Computed values

Compound	Symmetry	Functional	Result
Ta2RhIrSn2	Pm	r²SCAN	average net Bader charge per Ta atom 1.44 e; average net Bader charge per Rh atom -1.52 e; average net Bader charge per Ir atom -1.90 e; average net Bader charge per Sn atom 0.27 e
Br12Pb7Po	R-3	r2SCAN+rVV10	average net Bader charge per Pb atom 1.13 e; average net Bader charge per Po atom -0.69 e; average net Bader charge per Br atom -0.60 e
La2SiZn5	Cmcm	r²SCAN	average net Bader charge per La atom 1.45 e; average net Bader charge per Zn atom -0.35 e; average net Bader charge per Si atom -1.13 e
Pr2Pd2Cd	P4/mbm	r²SCAN	average net Bader charge per Pr atom 1.46 e; average net Bader charge per Pd atom -1.23 e; average net Bader charge per Cd atom -0.47 e
Au3Mg6Rh	P2_1/m	r²SCAN	average net Bader charge per Mg atom 1.55 e; average net Bader charge per Rh atom -2.94 e; average net Bader charge per Au atom -2.12 e
Sc2Mg8Ag	P4/mmm	r²SCAN	average net Bader charge per Sc atom 0.96 e; average net Bader charge per Mg atom 0.23 e; average net Bader charge per Ag atom -3.80 e
BeCdTe2	P-4m2	r2SCAN+rVV10	average net Bader charge per Cd atom 0.57 e; average net Bader charge per Be atom 1.55 e; average net Bader charge per Te atom -1.06 e
Fe2Pd9Sb	P4/mmm	r²SCAN	average net Bader charge per Fe atom 0.85 e; average net Bader charge per Pd atom -0.26 e; average net Bader charge per Sb atom 0.64 e
CNTi2	P4/mmm	r²SCAN	average net Bader charge per Ti atom 1.83 e; average net Bader charge per C atom -1.88 e; average net Bader charge per N atom -1.78 e
C4O4N4Cl2	P21/c	r2SCAN+rVV10	average net Bader charge per C atom 0.69 e; average net Bader charge per O atom -0.42 e; average net Bader charge per N atom -0.24 e; average net Bader charge per Cl atom -0.08 e
Ag5F7	P-1	r²SCAN	average net Bader charge per Ag atom 0.97 e; average net Bader charge per F atom -0.70 e
Cs2BeHfS4	Fddd	r2SCAN+rVV10	average net Bader charge per Cs atom 0.83 e; average net Bader charge per Be atom 1.66 e; average net Bader charge per Hf atom 2.05 e; average net Bader charge per S atom -1.34 e
PdSe2Tl2	Pbam	r2SCAN+rVV10	average net Bader charge per Tl atom 0.53 e; average net Bader charge per Pd atom 0.10 e; average net Bader charge per Se atom -0.58 e
SiSn3V12	Pmmm	r²SCAN	average net Bader charge per V atom 0.43 e; average net Bader charge per Sn atom -1.25 e; average net Bader charge per Si atom -1.39 e
Hf2IrZr	Cmcm	r²SCAN	average net Bader charge per Hf atom 0.85 e; average net Bader charge per Zr atom 0.98 e; average net Bader charge per Ir atom -2.68 e
C12H12F12	P-1	r2SCAN+rVV10	average net Bader charge per C atom 0.62 e; average net Bader charge per H atom 0.05 e; average net Bader charge per F atom -0.67 e
PSb2Ti6	P-62m	r²SCAN	average net Bader charge per Ti atom 1.00 e; average net Bader charge per Sb atom -1.79 e; average net Bader charge per P atom -2.42 e
C6H12MnO14P2	P-1	r2SCAN+U+rVV10	average net Bader charge per Mn atom 1.64 e; average net Bader charge per H atom 0.47 e; average net Bader charge per C atom 0.73 e; average net Bader charge per P atom 3.87 e; average net Bader charge per O atom -1.39 e
Ag2F6NiPd	P-1	r2SCAN+U	average net Bader charge per Ag atom 0.79 e; average net Bader charge per Ni atom 1.50 e; average net Bader charge per Pd atom 1.12 e; average net Bader charge per F atom -0.70 e
CaCoF5	Cm	r2SCAN+U	average net Bader charge per Ca atom 1.72 e; average net Bader charge per Co atom 2.01 e; average net Bader charge per F atom -0.75 e
HfP2S8	C2/m	r2SCAN+rVV10	average net Bader charge per Hf atom 2.26 e; average net Bader charge per P atom 1.52 e; average net Bader charge per S atom -0.66 e
Ba2NiSn6	P-3m1	r²SCAN	average net Bader charge per Ba atom 1.24 e; average net Bader charge per Ni atom -0.54 e; average net Bader charge per Sn atom -0.32 e
C18H15FO	Pc	r2SCAN+rVV10	average net Bader charge per C atom 0.05 e; average net Bader charge per H atom 0.06 e; average net Bader charge per O atom -1.06 e; average net Bader charge per F atom -0.68 e
BeCsF6Gd	P2_1/m	r²SCAN	average net Bader charge per Cs atom 0.93 e; average net Bader charge per Gd atom 2.38 e; average net Bader charge per Be atom 1.78 e; average net Bader charge per F atom -0.85 e
CaAu2SnSe4	I222	r2SCAN+rVV10	average net Bader charge per Ca atom 1.54 e; average net Bader charge per Au atom -0.05 e; average net Bader charge per Sn atom 1.23 e; average net Bader charge per Se atom -0.67 e
O8SnV2W	Cmmm	r2SCAN+U	average net Bader charge per Sn atom 2.58 e; average net Bader charge per V atom 2.03 e; average net Bader charge per W atom 3.24 e; average net Bader charge per O atom -1.23 e
wurtzite-stannite Ag2GeS4Zn	-	r²SCAN	average net Bader charge per Ag atom 0.45 e; average net Bader charge per Zn atom 0.98 e; average net Bader charge per Ge atom 1.43 e; average net Bader charge per S atom -0.83 e
Pt3Sr2Zn5	Ibam	r²SCAN	average net Bader charge per Sr atom 1.42 e; average net Bader charge per Pt atom -1.23 e; average net Bader charge per Zn atom 0.17 e
SrPtP	Pmc21	r²SCAN	average net Bader charge per Sr atom 1.43 e; average net Bader charge per Pt atom -0.78 e; average net Bader charge per P atom -0.65 e
RhRu2Ti3	P4/mmm	r²SCAN	average net Bader charge per Ti atom 1.45 e; average net Bader charge per Ru atom -1.46 e; average net Bader charge per Rh atom -1.43 e
BPt4	P4/nmm	r²SCAN	average net Bader charge per Pt atom -0.10 e; average net Bader charge per B atom 0.42 e
AlAu3Mg2	Cmmm	r²SCAN	average net Bader charge per Mg atom 1.62 e; average net Bader charge per Au atom -1.69 e; average net Bader charge per Al atom 1.81 e